Calculated properties

Crystal  Space group  System  Method  Result
chalcopyrite AgGaS2  I-42d  (110) surface, 18.0 Å film  GGA-PBEsol  surface energy γ 0.43 J/m²
zircon-type LuPO4  I41/amd  neutral Lu vacancy, 36-atom cell  TPSS  total magnetic moment per cell 3 μB; maximum local spin moment 0.332 μB
monoclinic SbGaSe<sub>2</sub>Te  #8  isolated sheet, 2 layers thick  r²SCAN+D3(BJ)  theoretical energy gap 0.00 eV
rhombohedral gallium aluminum antimonide GaAlSb<sub>2</sub>  #160  -  PET-OMat-S+D3(BJ) (machine-learned potential)  formation enthalpy -0.07 eV/atom